When Hg2SeS (Cm) is calculated with N12-SX (remark: doubtful: it includes the strain energy of another functional's geometry), the energy of mixing from HgSe and HgS in the P63mc structure is 8.388 meV/atom.